With r2SCAN+rVV10, we obtain for one triplet O2 molecule in Hf2Si2O5N2 with an amorphous structure (site of lowest insertion energy in one supercell, nearest atom of the unperturbed glass 2.42 Å from its center, tightest contact O–Hf 2.28 Å) (remark: not checked against measurements; a learned potential made the glass; the search can miss sites where the gas takes an electron or reacts; the gas is partly an ion, which semilocal DFT favours; some of the gas's spin passes to the glass) an incorporation energy E_inc (free-gas reference, negative means bound) of -0.53 eV and a zero-point energy (ZPE) contribution to the energy of solution of 0.05 eV.

With rev-vdW-DF2, we obtain for the reaction SiHCl3* → SiCl3* + H* on Si-terminated TaSi2(10-12) precovered with 15.7 F per nm² (1.53 nm² cell) (remark: the layer has a lower arrangement that the search missed; the surface itself rearranges; counts from the reactant's rearranged layer; the top may be too high, as its layer is in a higher form than the reactant's; the search may have missed a lower arrangement of the layer; may include a further rebuilding of the surface) a dTS(Si-H), breaking bond of 2.15 Å, a magnitude of the imaginary vibrational wavenumber at the saddle point, slab kept rigid of 561 cm-1, a net QTAIM charge on the adsorbate in the transition state of -0.29 e and a ZPE(TS) − ZPE(reactant state) of -0.06 eV.

Calculations on a Zn atom (bonded to 5 O; 2.50 Å from the defect) at interstitial H (charge -1; as a hydroxyl; nearest metals In at 2.5 Å, In at 2.5 Å, Zn at 2.5 Å, In at 2.6 Å and In at 2.7 Å) in amorphous In-Ga-Zn oxide (In:Ga:Zn = 5:1:3) with r2SCAN (remark: such values missed their lab check; a learned potential made the glass; it may ionize in a larger cell; metals trap two of the electrons, and in HSE06 such forms are almost never as stable as charge +1; includes a lasting rearrangement of the glass) yield a ⁶⁷Zn NMR quadrupolar coupling parameter C_Q of -25.1 MHz and an EFG asymmetry parameter η of 0.80.

With HSE06, we obtain for a Ba_{Ga} center in ordered Ga0.25Al0.75P [P-43m, No. 215] (alloy with ordered site occupancies) (remark: not checked against measurements) a zero-phonon energy for electron capture at a centre of charge 0 of 1.36 eV, a Franck–Condon relaxation energy on electron trapping by the 0 charge state of 0.29 eV, a ⟨ħω⟩ (e⁻ capture, initial q = 0) of 26 meV, a classical NMP barrier (e⁻ capture, initial charge state 0) of 0.98 eV, an emission peak energy for radiative electron capture in charge state 0 of 1.07 eV and a PL band width W(300 K) for electron capture by the 0 state of 0.30 eV.

Calculations on the band of the in-plane vibration of H bonded to three Ir (the higher in wavenumber of 2 such; one mode per cell) at the reacting site before the step F* + H* → HF (earlier: HF dissociates at a bond to H) on clean Ir(111) surface (supercell cross-section 1.0 nm²) with r2SCAN+rVV10 (remark: such values missed their lab check in r2SCAN+rVV10) yield a harm. freq. of 710 cm-1 and a harmonic wavenumber after deuteration (H → D) of 502 cm-1.

Calculations on the reaction NH* → N* + H* (decomposition of an adsorbed fragment; the group's H moves to a surface Ge atom that is two bonds from its site) bridging the two atoms of one dimer (Si and Si) on otherwise clean Si0.5Ge0.5(001)-(2×1) coherently strained to Si (−2.0% strain) (periodic surface cell, 2.36 nm²) with r2SCAN+rVV10 (remark: one random arrangement of the alloy) yield a ΔE_ZPE of activation of -0.16 eV.

With r2SCAN, we obtain for the (H_{i}–O_{i}) defect complex in cubic In2O3 (spin-polarized, total moment 0 μB at charge state +1 and 1 μB at charge state 0, not the lowest-energy structure but a metastable one at charge state +1) (remark: one charge is never the lowest (negative U); this method missed its lab check) a transition level ε(+/0) measured from the VBM of 0.76 eV and a transition level ε(+/0) measured down from the CBM of 0.91 eV.

Calculations on interstitial O near the interface of SiO2 on the polar faces of 4H-SiC (depth 0.6 Å in the amorphous SiO2 from interface 2 with the C-face (000-1) 4H-SiC, bonds to 2 Si when charged 0, to 2 Si when charged -2) with HSE06 (remark: one site in one model; a metastable level; includes a wider rearrangement of the stack; its rebonding leaves an atom further out short of a bond; the defect moves or rebonds away from this site; not converged with the cell's size; this method missed its lab check) yield a vertical transition level for charge -1 to -2 above the VBM of 4H-SiC of 3.14 eV, a Franck-Condon relaxation energy in charge state -2 after the vertical transition from -1 of 0.61 eV and a mass-weighted distortion ΔQ (-1/-2) of 2.3 amu^½ Å.

Calculations on Ir on Si's site in ZrSiO4 [I41/amd] with G0W0 from r2SCAN + r2SCAN relaxation energies (remark: spin-orbit coupling matters here, and is left out; less sure for a partly filled d or f shell; an unsure finite-size correction; the host's gap may be too narrow; not converged with the cell's size; not checked against measurements) yield a transition level ε(4−/5−) measured from the VBM of 6.17 eV.

Calculations on one Cs atom on free-standing monolayer 1T-HfS2 with two S vacancies, one in each face and as close as they can be (where it lands) with r2SCAN+rVV10 yield a Bader charge of Cs of 0.87 e, a Hirshfeld magnetic moment of Cs of 0.05 μ_B, a net spin magnetization of 1 μ_B, a nearest-neighbour Cs–S distance of 3.66 Å and a nearest-neighbour Cs–Hf distance of 4.15 Å.

With r2SCAN, we obtain for Si- and Ce-codoped o-HfO2 (Pca2₁), Si at 3.12% and Ce at 3.12% of the cation sublattice (fully relaxed (zero stress), one Hf30SiCeO64 SQS realization, single ferroelectric domain, Voigt axes 1 ∥ long lattice vector and 3 ∥ P counted from fluorite) (remark: not checked against measurements; uncertain, as one strain is very soft) a piezoelectric charge constant d33 of -1.9 pm/V, a piezoelectric charge constant d31 of -6.0 pm/V, a piezoelectric charge constant d32 of -1.4 pm/V, a piezoelectric charge constant d15 of -5.7 pm/V and a piezoelectric charge constant d24 of 12.0 pm/V.

Calculations on solid Ti(C10H24N2P)2(NMe2)2 (C10H24N2P has SMILES CN(C)P(=[N-])(C(C)(C)C)C(C)(C)C) (molecular crystal, space group P21/c, 4 formula units per primitive cell) with r2SCAN-D4//rev-vdW-DF2 (remark: the same calculation in rev-vdW-DF2 missed its lab check on differences between like compounds) yield a static sublimation energy without vibrational contributions of 130.7 kJ/mol, a sublimation enthalpy at 298 K from the static energy with a −2RT correction of 125.7 kJ/mol and a D4 dispersion contribution to the static sublimation energy of 99.5 kJ/mol.